Computed values

## C6H2KN3O7 (space group P21/m)
r2SCAN+rVV10 results
band gap pressure coefficient: -91.7 meV/GPa
computed slope of E<sub>g</sub> versus the natural logarithm of volume: 1.81 eV
computed V(∂E<sub>g</sub>^dir/∂V): 2.19 eV
bulk modulus under hydrostatic loading: 19.7 GPa

## ZnBeSe<sub>2</sub> (space group No. 26)
r²SCAN results
band gap pressure coefficient: 59.2 meV/GPa
computed slope of E<sub>g</sub> versus the natural logarithm of volume: -4.23 eV
computed V(∂E<sub>g</sub>^dir/∂V): -4.23 eV
bulk modulus under hydrostatic loading: 71.5 GPa

## Cr2TiO5 (space group C2/c)
r2SCAN+U results
band gap pressure coefficient: -3.6 meV/GPa
computed slope of E<sub>g</sub> versus the natural logarithm of volume: 0.73 eV
computed V(∂E<sub>g</sub>^dir/∂V): 0.38 eV
logarithmic volume derivative of the magnetic moment: 0.23
bulk modulus under hydrostatic loading: 201 GPa

## In2TeSe2 (space group C2/m)
r2SCAN+rVV10 results
band gap pressure coefficient: -14.2 meV/GPa
computed slope of E<sub>g</sub> versus the natural logarithm of volume: 0.28 eV
computed V(∂E<sub>g</sub>^dir/∂V): -0.10 eV
bulk modulus under hydrostatic loading: 19.5 GPa